{"formula": "C₁₈H₁₂N₂O₂", "sg": "C2", "case": "pressure: 4 GPa", "xc": "HISS", "calculated electronic band gap [eV]": 3.75}
{"formula": "α-Ta₂C", "case": "biaxially strained by -4.5% in the (10-10) plane", "xc": "PBEsol", "calculated electronic band gap [eV]": 0.00, "measured": "unstrained Ta2C (P-3m1): band gap 0 eV (a metal, no gap)"}
{"formula": "PbSn2HgSe4", "sg": "Imma", "case": "Imma order with 46% unlike pairs", "xc": "HSEsol", "calculated electronic band gap [eV]": 0.00}
{"formula": "Li₁₄Mn₂O₉", "sg": "P-3", "case": "biaxially strained by +3% in the (0001) plane", "xc": "SCAN+rVV10", "calculated electronic band gap [eV]": 2.38}